| Compound | Case | Functional | Remark | Thermochemical threshold energy at 0 K [eV] |
|---|---|---|---|---|
| the gas-phase dissociative ionization e⁻ + NiCl2(SMe2) → NiCl(SMe2) + Cl⁺ + 2 e⁻ | - | CCSD(T)//ωB97X-D3(BJ) | not checked against measurements | 15.97 |
| gas-phase dissociative electron attachment e⁻ + MnCp(CO)(OH2) → Mn(CO)(OH2)⁻ (as loosely held pieces) + Cp | - | r2SCAN-D4//ωB97X-D3(BJ) | not checked against measurements; a ground state's spin is unsure | 2.82 |
| gas-phase dissociative ionization e⁻ + SeH(NEt2) → SeH⁺ + NEt2 + 2 e⁻ | - | r2SCAN-D4//ωB97X-D3(BJ) | not checked against measurements | 11.61 |
| gas-phase dipolar dissociation e⁻ + MnCl(CO)3 → MnCl(CO)2⁻ + CO⁺ + e⁻ | - | CCSD(T)//ωB97X-D3(BJ) | not checked against measurements; some of this molecule's thresholds have a large triples correction; a ground state's spin is unsure | 13.53 |
| gas-phase dissociative electron attachment e⁻ + CoH(iPr-amd) → CoH⁻ + iPr-amd | iPr-amd: N,N'-diisopropylacetamidinato | r2SCAN-D4//ωB97X-D3(BJ) | not checked against measurements; a ground state's spin is unsure | 2.71 |
| the gas-phase dissociative electron attachment e⁻ + TiCl3(hfac) → TiCl2(hfac) + Cl⁻ | hfac: hexafluoroacetylacetonato | ωB97M-V//ωB97X-D3(BJ) | not checked against measurements | -0.73 |
| gas-phase dissociative ionization e⁻ + La(NEtMe)2(OH) → La(NEtMe)2 + OH⁺ + 2 e⁻ | - | PBE0-D3(BJ)//ωB97X-D3(BJ) | not checked against measurements | 18.02 |
| gas-phase dissociative ionization e⁻ + Co(CO)(NO)(py) → Co(CO)(py) + NO⁺ + 2 e⁻ | py: pyridine | ωB97M-V//ωB97X-D3(BJ) | not checked against measurements; spin-contaminated | 10.94 |
| the gas-phase dissociative ionization e⁻ + AlMe2(OSiMe3) → AlMe2⁺ + OSiMe3 + 2 e⁻ | - | CCSD(T)//ωB97X-D3(BJ) | not checked against measurements | 12.17 |
| the gas-phase dissociative electron attachment e⁻ + GeMe3(NiPr2) → GeMe3 + NiPr2⁻ | - | PBE0-D3(BJ)//ωB97X-D3(BJ) | not checked against measurements | 2.32 |
| gas-phase dissociative electron attachment e⁻ + SbH(tBu)2 → Sb(tBu)2⁻ + H | - | PBE0-D3(BJ)//ωB97X-D3(BJ) | not checked against measurements | 1.68 |
| gas-phase dissociative ionization e⁻ + Fe(CO)3(py) → Fe(CO)2(py) + CO⁺ + 2 e⁻ | py: pyridine | ωB97M-V//ωB97X-D3(BJ) | not checked against measurements; spin-contaminated | 15.53 |
| gas-phase dissociative electron attachment e⁻ + Ni(OH)(hfac) → Ni(OH) + hfac⁻ | hfac: hexafluoroacetylacetonato | B2GP-PLYP-D3(BJ)//ωB97X-D3(BJ) | not checked against measurements; spin-contaminated; an electronic state is unsure | 0.78 |
| gas-phase dissociative ionization e⁻ + Ge(NMe2)4 → Ge(NMe2)3 + NMe2⁺ (rearranged) + 2 e⁻ | - | ωB97M-V//ωB97X-D3(BJ) | not checked against measurements | 8.89 |
| gas-phase dissociative ionization e⁻ + SeH(hmds) → Se(hmds)⁺ + H + 2 e⁻ | hmds: bis(trimethylsilyl)amido | B2GP-PLYP-D3(BJ)//ωB97X-D3(BJ) | not checked against measurements; a ground state's spin is unsure | 10.09 |
| gas-phase dissociative ionization e⁻ + TeMe(NEt2) → TeMe⁺ + NEt2 + 2 e⁻ | - | r2SCAN-D4//ωB97X-D3(BJ) | not checked against measurements | 9.74 |
| gas-phase dissociative ionization e⁻ + CuCp(PH3) → Cu(PH3)⁺ + Cp + 2 e⁻ | - | CCSD(T)//ωB97X-D3(BJ) | not checked against measurements | 9.84 |
| gas-phase dissociative electron attachment e⁻ + AsMe2(NHtBu) → AsMe(NHtBu)⁻ + CH3 | - | ωB97M-V//ωB97X-D3(BJ) | not checked against measurements | 1.95 |
| the gas-phase ion-pair formation e⁻ + BCl2(OtBu) → BCl2⁻ + OtBu⁺ (rearranged) + e⁻ | - | CCSD(T)//ωB97X-D3(BJ) | not checked against measurements | 10.37 |
| gas-phase dissociative electron attachment e⁻ + P(NH2)(OtBu)2 → P(OtBu)2 + NH2⁻ | - | r2SCAN-D4//ωB97X-D3(BJ) | not checked against measurements | 2.81 |
| gas-phase dissociative ionization e⁻ + Zr(NHMe)(NMe2)3 → Zr(NHMe)(NMe2)2⁺ + NMe2 + 2 e⁻ | - | ωB97M-V//ωB97X-D3(BJ) | not checked against measurements | 8.99 |
| the gas-phase ion-pair formation e⁻ + BH(iPr)2 → B(iPr)2⁺ + H⁻ + e⁻ | - | r2SCAN-D4//ωB97X-D3(BJ) | not checked against measurements | 9.31 |
| gas-phase dissociative ionization e⁻ + BMe3(PMe3) → BMe3⁺ + PMe3 + 2 e⁻ | - | CCSD(T)//ωB97X-D3(BJ) | not checked against measurements | 10.69 |
| gas-phase dissociative electron attachment e⁻ + Mg(tBu)2 → Mg(tBu)⁻ + tBu | - | B2GP-PLYP-D3(BJ)//ωB97X-D3(BJ) | not checked against measurements | 0.99 |